{"compound": "CsKH₂S₂", "space_group": "Pm, no. 6", "system": "+1% biaxial strain in the (100) plane", "method": "r²SCAN", "lowest optical phonon at the zone centre (negative if imaginary) [cm⁻¹]": 37.02, "mean electronic relative permittivity": 2.681, "long-wavelength refractive index (mean over directions)": 1.637}